Al–As bond cleavage in AlCl2(H2O)-AsH2 (a cluster model of AlAs) by H3PO4 in aqueous solution, 1 M etchant, 3 extra explicit solvent waters, competing path to the lowest found, bond from metal to incoming group forms first by ωB97M-V/SMD//B3LYP-D4 (remark: this method missed its lab check; the metal has fewer neighbors than in many solids, so may react far more easily than its film; the metal may hold too few waters; ωB97M-V's barriers on metals are below measured ones) => Gibbs energy barrier at 25 °C (largest rise from the reactants or any minimum reached first) 55.0 kJ/mol
4H-SiC (P63mc), F on C's site next to vanadium (V, which isn't a vacancy) on Si's site, 4H polytype, charge +1, spin 3/2, on the hexagonal site of C and the quasi-cubic site of Si, about C1 symmetry, nucleus: Si with 4 C at 1.85 to 1.89 Å, 3.16 Å from the atom with the most spin by r2SCAN on HSE06 geometries (remark: this charge is never the stable one; a state with opposed spins is lower; the ground state is unsure) => net spin on the atom (in its Voronoi cell) 0.014 electrons